First-principles data

PBE+D3(BJ) run on TiPtSSe3 (P3m1) finished: G_Hill = 30.81 GPa, VRH-averaged elastic modulus E = 76.68 GPa, elastic stiffness constant C11 = 134.8 GPa, elastic stiffness constant C12 = 41.25 GPa, elastic stiffness constant C13 = 24.78 GPa, elastic stiffness constant C33 = 52.39 GPa
DFT (PBE) run on cubic perovskite PbTiO₃ finished: G_Hill = 91.01 GPa, VRH-averaged elastic modulus E = 232.5 GPa, elastic stiffness constant C11 = 285.4 GPa, elastic stiffness constant C12 = 118.2 GPa, elastic stiffness constant C44 = 96.35 GPa; vs measured: C11 234 GPa (cubic paraelectric, 783 K), C44 62 GPa (cubic paraelectric, 783 K); PbTiO3 (P4mm): Young's modulus 81 GPa (298 K)
MACE-MPA-0 (machine-learned potential) run on ordered Sc₀.₆In₀.₂Al₀.₂N (R3m, no. 160) finished: G_Hill = 118.9 GPa, VRH-averaged elastic modulus E = 297.7 GPa, elastic stiffness constant C11 = 391.7 GPa, elastic stiffness constant C12 = 139.3 GPa, elastic stiffness constant C13 = 91.68 GPa, elastic stiffness constant C33 = 377.5 GPa
rev-vdW-DF2 run on wurtzite CdTe (P6₃mc, no. 186) finished: G_Hill = 12.13 GPa, VRH-averaged elastic modulus E = 32.87 GPa, elastic stiffness constant C11 = 54.75 GPa, elastic stiffness constant C12 = 31.63 GPa, elastic stiffness constant C13 = 25.20 GPa; vs measured: CdTe (F-43m): shear modulus 14.2 GPa, Young's modulus 38.4 GPa